First-principles data

O vacancy with added N near the interface of orthorhombic Hf0.5Zr0.5O2(100) on amorphous Al2O3, in the amorphous Al2O3, 0.7 Å away from interface 1 | HSE06 (remark: one site in one model; a metastable level; this method missed its lab check) | ε(0/-1) − E_VBM (orthorhombic Hf0.5Zr0.5O2): 2.41 eV